First-principles data

With PBE, we obtain for Co3Fe3Ga2 in Im-3m, no. 229 a density of 8.42 g/cm³, an energy above competing phases of 114 meV/atom, a cohesive energy of 4.47 eV/atom and a states at Fermi level of 0.94 per eV per atom.
With PBE0, we obtain for AgLu17O32Sr6 in Pm, no. 6 a theoretical band gap of 5.63 eV.